Computed values

r2SCAN predicts that Ni4 Sc3 Zr1 [R-3m, no. 166] has a shear modulus of 48.7 GPa, a Young's modulus of 129 GPa, a Poisson ratio of 0.33, a density of 6.05 g/cm³, a hydrostatic bulk modulus of 124 GPa and a universal anisotropy index of 0.02.
r2SCAN predicts that Ba1 Ga1 Pd1 Pt1 [R3m, no. 160] has a shear modulus of 23.2 GPa, a Young's modulus of 62.2 GPa, a Poisson ratio of 0.34, a density of 8.95 g/cm³, a hydrostatic bulk modulus of 64.6 GPa and a universal anisotropy index of 0.54.
r2SCAN predicts that Al2 Ir2 La1 [P4/nmm, no. 129] has a shear modulus of 45.7 GPa, a Young's modulus of 124 GPa, a Poisson ratio of 0.35, a density of 10.2 g/cm³, a hydrostatic bulk modulus of 139 GPa and a universal anisotropy index of 0.11.
r2SCAN+rVV10 gives ordered LiIn0.5Al0.5Te2 [I-4, no. 82] a shear modulus of 12.8 GPa, a Young's modulus of 33.6 GPa, a Poisson ratio of 0.31, a density of 4.44 g/cm³, a hydrostatic bulk modulus of 29.6 GPa and a universal anisotropy index of 0.91.
r2SCAN+rVV10 predicts that C6H16N2O10Te2V2 [P-1, no. 2] has a shear modulus of 16.0 GPa, a Young's modulus of 40.6 GPa, a Poisson ratio of 0.27, a density of 2.82 g/cm³, a hydrostatic bulk modulus of 26.2 GPa and a universal anisotropy index of 2.8.
r2SCAN gives VAs2 [C2/m] a shear modulus of 102 GPa, a Young's modulus of 242 GPa, a Poisson ratio of 0.19, a density of 6.95 g/cm³, a hydrostatic bulk modulus of 129 GPa and a universal anisotropy index of 0.27.
r2SCAN predicts that Ni4 Sc2 Si4 Zr1 [Immm, no. 71] has a shear modulus of 110 GPa, a Young's modulus of 268 GPa, a Poisson ratio of 0.22, a density of 5.68 g/cm³, a hydrostatic bulk modulus of 161 GPa and a universal anisotropy index of 0.04.
r2SCAN gives Mg1 N1 Sc3 [Pm-3m, no. 221] a shear modulus of 63.2 GPa, a Young's modulus of 155 GPa, a Poisson ratio of 0.23, a density of 3.13 g/cm³, a hydrostatic bulk modulus of 96.4 GPa and a universal anisotropy index of 0.68.